Simulation summary

Compound; Space group; System; Theory; Remark; Isotropic ¹⁷⁷Hf hyperfine coupling a [MHz]; Axial ¹⁷⁷Hf hyperfine coupling b (A∥ = a + 2b) [MHz]
HfO2; Pca21; N on O's site next to Sc on Hf's site, charge +1, spin 1/2, on the O site with 3 Hf at a mean 2.10 Å, about C1 symmetry, nucleus: Hf with 6 O at 2.04 to 2.21 Å and 1 N at 2.19 Å, 2.19 Å from the atom with the most spin; r²SCAN on HSE06 geometries; "the electron may be partly the host's own; the isotropic part lacks core polarization"; -18.5; -0.42
HfZrO4; Pc; Al on Hf's site next to Al on Hf's site, polar orthorhombic phase, Hf and Zr in alternate (001) planes, charge -1, spin 1/2, about C1 symmetry, nucleus: Hf with 7 O at 2.05 to 2.31 Å, 3.61 Å from the atom with the most spin; DD-PBE0 on HSE06 geometries; "this charge is never the stable one; the isotropic part lacks core polarization"; -7.05; 0.51